Formula  Symmetry  Case  Functional  Surface energy per unit area [J m⁻²]
Sc3Rh4Zn  R-3m  (11-20) surface  DFT (r2SCAN)  1.84
(010)-oriented monoclinic arsenic selenide surface  P2₁/c  -  r²SCAN+D4  0.15